First-principles data

[DFT (r2SCAN)] Hf3Fe2Rh in P4/mmm: average volume per atom = 16.1 Å^3/atom
[DFT (r2SCAN)] Rb2Ca(CO3)2 in R-3m: average volume per atom = 14.7 Å^3/atom
[DFT (r2SCAN)] LaRhAl in P-62m: average volume per atom = 21.0 Å^3/atom
[r²SCAN+U] Cs2KV3F12 in P-1: average volume per atom = 16.8 Å^3/atom